Computed values

We ran r²SCAN on KLiHg2As2 (P-3m1) (temperature: 300, doping: 20) and found that its inertial (conductivity) effective mass at 300 K with 10²⁰ electrons/cm³ is 0.19 m₀, its Fermi surface complexity factor at 300 K for an electron concentration of 10²⁰ cm⁻³ is 3.6, its inertial (conductivity) effective mass at 300 K with 10²⁰ holes/cm³ is 0.29 m₀ and its complexity factor Nv*K* at a hole doping level of 10²⁰ cm⁻³ and T = 300 K is 4.3.
When trigonal RbLiCd₂Bi₂ (P3̄m1) (temperature: 300, doping: 20) is calculated with PBEsol with spin-orbit coupling, the inertial (conductivity) effective mass at 300 K with 10²⁰ electrons/cm³ is 0.22 m₀, the power factor S²σ at optimal electron doping at 300 K for a relaxation time of 10 fs is 6.2 μW/(cm K²), the (S²σ)_max for electron doping along the highest-PF axis (CRTA, τ = 10 fs, T = 300 K) is 9.0 μW/(cm K²), the inertial (conductivity) effective mass at 300 K with 10²⁰ holes/cm³ is 0.38 m₀, the p-type power factor maximised over carrier concentration at 300 K for a 10 fs scattering time is 18.9 μW/(cm K²) and the best-axis power factor S²σ at optimal hole doping at 300 K for a relaxation time of 10 fs is 25.2 μW/(cm K²).
When rhombohedral Ag₂YBiS₄ (R3̄m) (temperature: 300, doping: 20) is calculated with r²SCAN, the inertial (conductivity) effective mass at 300 K with 10²⁰ electrons/cm³ is 0.42 m₀, the Fermi surface complexity factor at 300 K for an electron concentration of 10²⁰ cm⁻³ is 0.7, the (S²σ)_max for electron doping along the highest-PF axis (CRTA, τ = 10 fs, T = 300 K) is 4.3 μW/(cm K²), the inertial (conductivity) effective mass at 300 K with 10²⁰ holes/cm³ is 0.69 m₀, the complexity factor Nv*K* at a hole doping level of 10²⁰ cm⁻³ and T = 300 K is 17.2 and the best-axis power factor S²σ at optimal hole doping at 300 K for a relaxation time of 10 fs is 67.1 μW/(cm K²).
We ran r²SCAN on tetragonal Li₂HgSnTe₄ (I4̄) (temperature: 300, doping: 20) and found that its inertial (conductivity) effective mass at 300 K with 10²⁰ electrons/cm³ is 0.70 m₀, its Fermi surface complexity factor at 300 K for an electron concentration of 10²⁰ cm⁻³ is 2.0, its (S²σ)_max for electron doping along the highest-PF axis (CRTA, τ = 10 fs, T = 300 K) is 10.5 μW/(cm K²), its inertial (conductivity) effective mass at 300 K with 10²⁰ holes/cm³ is 0.67 m₀, its complexity factor Nv*K* at a hole doping level of 10²⁰ cm⁻³ and T = 300 K is 1.9 and its best-axis power factor S²σ at optimal hole doping at 300 K for a relaxation time of 10 fs is 6.7 μW/(cm K²).
We ran r²SCAN on rhombohedral Bi₂SCl (R3̄m) (temperature: 300, doping: 20) and found that its inertial (conductivity) effective mass at 300 K with 10²⁰ electrons/cm³ is 0.36 m₀, its Fermi surface complexity factor at 300 K for an electron concentration of 10²⁰ cm⁻³ is 6.9, its inertial (conductivity) effective mass at 300 K with 10²⁰ holes/cm³ is 0.27 m₀, its complexity factor Nv*K* at a hole doping level of 10²⁰ cm⁻³ and T = 300 K is 10.6 and its two-signed Seebeck coefficient at 300 K is 0 μV K⁻¹.
We ran r²SCAN on GaGe2Te (R3m) (temperature: 300, doping: 20) and found that its inertial (conductivity) effective mass at 300 K with 10²⁰ electrons/cm³ is 0.21 m₀, its Fermi surface complexity factor at 300 K for an electron concentration of 10²⁰ cm⁻³ is 3.9, its (S²σ)_max for electron doping along the highest-PF axis (CRTA, τ = 10 fs, T = 300 K) is 5.9 μW/(cm K²), its inertial (conductivity) effective mass at 300 K with 10²⁰ holes/cm³ is 0.36 m₀, its complexity factor Nv*K* at a hole doping level of 10²⁰ cm⁻³ and T = 300 K is 1.0 and its best-axis power factor S²σ at optimal hole doping at 300 K for a relaxation time of 10 fs is 6.7 μW/(cm K²).
We ran PBEsol with spin-orbit coupling on tetragonal CaTbBiTe (P4/mmm) (temperature: 300, doping: 20) and found that its inertial (conductivity) effective mass at 300 K with 10²⁰ electrons/cm³ is 0.33 m₀ and its inertial (conductivity) effective mass at 300 K with 10²⁰ holes/cm³ is 0.37 m₀.
When tetragonal KCdAs (P4/nmm) (temperature: 300, doping: 20) is calculated with r2SCAN with spin-orbit coupling, the inertial (conductivity) effective mass at 300 K with 10²⁰ electrons/cm³ is 0.24 m₀, the power factor S²σ at optimal electron doping at 300 K for a relaxation time of 10 fs is 1.3 μW/(cm K²), the (S²σ)_max for electron doping along the highest-PF axis (CRTA, τ = 10 fs, T = 300 K) is 1.4 μW/(cm K²), the inertial (conductivity) effective mass at 300 K with 10²⁰ holes/cm³ is 0.65 m₀, the p-type power factor maximised over carrier concentration at 300 K for a 10 fs scattering time is 10.5 μW/(cm K²) and the best-axis power factor S²σ at optimal hole doping at 300 K for a relaxation time of 10 fs is 15.7 μW/(cm K²).
When rhombohedral Mg₅SiSb₂ (R3̄m) (temperature: 300, doping: 20) is calculated with r²SCAN, the inertial (conductivity) effective mass at 300 K with 10²⁰ electrons/cm³ is 0.26 m₀, the Fermi surface complexity factor at 300 K for an electron concentration of 10²⁰ cm⁻³ is 3.6, the (S²σ)_max for electron doping along the highest-PF axis (CRTA, τ = 10 fs, T = 300 K) is 8.8 μW/(cm K²), the inertial (conductivity) effective mass at 300 K with 10²⁰ holes/cm³ is 0.49 m₀, the complexity factor Nv*K* at a hole doping level of 10²⁰ cm⁻³ and T = 300 K is 1.0 and the best-axis power factor S²σ at optimal hole doping at 300 K for a relaxation time of 10 fs is 7.2 μW/(cm K²).
When rhombohedral Ge₅Te₄Se (R3m) (temperature: 300, doping: 20) is calculated with r²SCAN, the inertial (conductivity) effective mass at 300 K with 10²⁰ electrons/cm³ is 0.22 m₀, the Fermi surface complexity factor at 300 K for an electron concentration of 10²⁰ cm⁻³ is 5.6, the (S²σ)_max for electron doping along the highest-PF axis (CRTA, τ = 10 fs, T = 300 K) is 16.3 μW/(cm K²), the inertial (conductivity) effective mass at 300 K with 10²⁰ holes/cm³ is 0.46 m₀, the complexity factor Nv*K* at a hole doping level of 10²⁰ cm⁻³ and T = 300 K is 1.8 and the best-axis power factor S²σ at optimal hole doping at 300 K for a relaxation time of 10 fs is 8.7 μW/(cm K²).
When hexagonal GeSi (P6₃mc) (temperature: 300, doping: 20) is calculated with r²SCAN, the inertial (conductivity) effective mass at 300 K with 10²⁰ electrons/cm³ is 0.30 m₀, the Fermi surface complexity factor at 300 K for an electron concentration of 10²⁰ cm⁻³ is 12.6, the (S²σ)_max for electron doping along the highest-PF axis (CRTA, τ = 10 fs, T = 300 K) is 36.0 μW/(cm K²), the inertial (conductivity) effective mass at 300 K with 10²⁰ holes/cm³ is 0.46 m₀, the complexity factor Nv*K* at a hole doping level of 10²⁰ cm⁻³ and T = 300 K is 1.6 and the best-axis power factor S²σ at optimal hole doping at 300 K for a relaxation time of 10 fs is 4.7 μW/(cm K²).
We ran r²SCAN on rhombohedral RbAcO₂ (R3̄m) (temperature: 300, doping: 20) and found that its inertial (conductivity) effective mass at 300 K with 10²⁰ electrons/cm³ is 0.44 m₀, its Fermi surface complexity factor at 300 K for an electron concentration of 10²⁰ cm⁻³ is 1.1, its (S²σ)_max for electron doping along the highest-PF axis (CRTA, τ = 10 fs, T = 300 K) is 2.7 μW/(cm K²), its inertial (conductivity) effective mass at 300 K with 10²⁰ holes/cm³ is 1.34 m₀, its complexity factor Nv*K* at a hole doping level of 10²⁰ cm⁻³ and T = 300 K is 3.4 and its best-axis power factor S²σ at optimal hole doping at 300 K for a relaxation time of 10 fs is 21.7 μW/(cm K²).